Nb3Pd4C3 (space group P4/nmm, tetragonal) by r2SCAN meta-GGA → formation energy -0.4 eV per atom
Zr2TaCu2C3 (space group I4/mmm, tetragonal) by r2SCAN meta-GGA → formation energy -0.6 eV per atom
ErMo3 (space group R-3m, rhombohedral) by r2SCAN meta-GGA → formation energy 0.2 eV per atom
LaMnB (space group P4/nmm, tetragonal) by r2SCAN+rVV10 → formation energy -0.2 eV per atom